{"compound": "Co₅Ge₅Li₃Ta₂Ti₃", "space_group": "C2", "method": "Boltzmann transport at a constant relaxation time (r2SCAN's bands fitted to HSE06's, with spin-orbit coupling)", "hole conductivity effective mass at p = 10²¹ cm⁻³ and 600 K [m_e]": 2.92, "Seebeck coefficient at 600 K and a hole concentration of 10²¹ cm⁻³ in the constant relaxation time approximation [uV/K]": 209, "thermoelectric power factor (PF) anisotropy ratio, best/worst axis, with electron doping optimized for the best axis (T = 600 K)": 4.1, "p-type PF_best/PF_worst at 600 K and the optimal doping for the best axis": 2.1, "electron complexity factor at 600 K and n = 10²¹ cm⁻³": 1.0, "complexity factor Nv*K* for p-type doping of 10²¹ carriers/cm³ at 600 K": 2.4}